DFT results

Compound	Space group	Functional	Remark	Net magnetic moment [μB per atom]
Ni3Zn5	Cmmm	DFT (r2SCAN)	-	0.0
SrBi3O7	Pnma	DFT (r2SCAN)	the magnetic order is undecided	0.0